Computed values

Within r²SCAN+rVV10//rev-vdW-DF2, atomic Cl adsorbed on Si-terminated tetragonal MoSi2(112) precovered with 2.4 (CH3)3CN per nm² (1.65 nm² cell) (remark: the same calculation in rev-vdW-DF2 missed its lab check on clean surfaces; the clean surface's cell may differ in width) is found to have a change in adsorption energy relative to the clean surface (positive = weaker binding) of 0.04 eV.